First-principles data

tetragonal WO3 in P4/nmm, No. 129 by HSE06 -> theoretical widest band gap in the vicinity of the Fermi level 1.735 eV, theoretical gap between the highest occupied and lowest unoccupied levels 1.735 eV [experiment: WO3 (P21/c): band gap = 2.68 eV (bulk)]
Cd2PI in R3m, No. 160, (11-20) surface plane, 8.7 Å thin film by PBEsol -> CBM depth below vacuum 3.9 eV
Te-I, (0001) surface plane, 17.9 Å thin film by r²SCAN -> avg. NN distance rNN 2.765 Å, distance between the top and bottom atomic planes of the slab 15.05 Å, smallest interatomic separation 2.673 Å
Zn2SeS in P-4m2, No. 115 by HSE06 (remark: doubtful: it includes the strain energy of another functional's geometry) -> ΔE_mix vs. F-43m ZnSe and F-43m ZnS 9.047 meV/atom
Cu4OS in P-43m, No. 215 by PBEsol -> V/N 15 A^3/atom
CsCl-type IrAl, (110) surface plane, 10.6 Å thin film by PBE -> E_vac − EF 4.9 eV
Pt2Se3Te, 2D sheet by PBEsol (remark: doubtful) -> ionization energy 5.0 eV
Ti2HfCN2 in P3m1, No. 156, neutral V_Ti (next to 3 C and 3 N), 24-site supercell, all Δμ = 0 relative to the elemental phases by PBEsol -> E_f 6.0 eV
Al3NAs2 in I-4m2, No. 119 by PBE -> cell parameter a 3.764 Å, length of lattice vector c 15.39 Å, volumetric mass density 3.728 g/cc, avg. NN distance rNN 2.232 Å, smallest interatomic separation 2.054 Å
3C-SiC in F-43m, (110) surface, 10.8 Å film, hydrogen-capped by HSE06@PBE -> ionization energy 5.7 eV
TiNbSi4 in Amm2, No. 38, (010) surface plane, 3.5 Å thin film by PBEsol -> avg. NN distance rNN 2.462 Å, distance between the top and bottom atomic planes of the slab 3.165 Å, smallest interatomic separation 2.364 Å
MgCdZnS3 in C222_1, No. 20 by PBEsol -> volumetric mass density 3.741 g/cc, avg. NN distance rNN 2.402 Å, cell parameter a 5.569 Å, lattice constant b 17.02 Å, length of lattice vector c 5.586 Å, average distance from Cd to its 4 nearest neighbors 2.515 Å
C in R-3, (10-11) surface, 3.9 Å film, hydrogen-capped by r²SCAN -> theoretical bandgap energy 4.1 eV [experiment: bulk C (diamond, Fd-3m): band gap = 5.47 eV (300 K)]
TaIrCo2 in P4/mmm, No. 123, neutral Co_Ta, supercell size: 32 atoms by PBEsol (remark: doubtful) -> total spin moment ms of the cell 7.686 μ_B
InP3O9 in Cc, No. 9 by mBJ -> electron effective mass 0.75 m_e
Y2ZnS4 in Fd-3m by r²SCAN (remark: doubtful: it includes the strain energy of another functional's geometry) -> E_f -2.0 eV per atom